Crystal	Functional	Remark	Result
Fm-3m PbSe(100) on R-3m SrZrN2(10-14)	r2SCAN+rVV10 with HSE06 band edges	-	valence offset (film less substrate) 0.245 eV; conduction offset (film less substrate) -0.592 eV
MoTe2(0001) (P63/mmc) on ZnGa2O4(111) (Fd-3m)	r2SCAN+rVV10	-	work of separation 0.775 J/m²; shortest distance across 2.87 Å; interface dipole -0.729 eV
Im-3m Ta(110) on Pnma Cs2S(001)	r2SCAN+rVV10	this method failed a lab check: work of separation	work of separation 1.20 J/m²
TiAl(101) on Hf-ended SrHfO3(101) (orthorhombic perovskite structure)	r2SCAN+rVV10 with HSE06 band edges	-	electron barrier 1.78 eV
Ca2Ge(001) (Pnma) on TaON(100) (P21/c)	r2SCAN+rVV10	-	work of separation 1.31 J/m²; shortest distance across 2.20 Å; interface dipole -2.31 eV
Fm-3m K2Te(111) on P63/mmc WSe2(0001)	r2SCAN+rVV10	-	work of separation 0.253 J/m²; shortest distance across 3.49 Å; interface dipole -0.812 eV
I4/mmm Pt2Si(101) on Cmcm YSi(111), fit 2	r2SCAN+rVV10	-	work of separation 2.92 J/m²; shortest distance across 2.31 Å; contact potential 1.22 eV
Ti(0001) in contact with NaCl(110)	r2SCAN+rVV10	-	spacing 2.01 Å